1. In6P4AsSb (P3m1), biaxial ε∥ = -1%, (0001) plane: r2SCAN strain energy Es 2.331 meV/atom, average in-plane stress (tensile positive) -1.338 GPa
2. Sc6CoZn5 (Immm): PET-OMat-S (machine-learned potential) G_VRH 41.61 GPa, VRH Young's modulus 106.1 GPa, polycrystalline Poisson's ratio ν (Hill average) 0.275, longitudinal wave velocity of the polycrystalline aggregate 5.182 km/s, polycrystalline shear wave velocity 2.886 km/s, elastic Debye temperature θD 364.0 K
3. PbV12As3 (Fm-3), lattice fixed to that of V12GeAs3: r2SCAN electronic density of states near the Fermi level (within about 0.4 eV) 0.774 states/eV per atom
4. ordered Ta0.4Nb0.6 (I4/mmm), lattice fixed to that of Ta2Mo3: PBEsol bulk modulus B0 261 GPa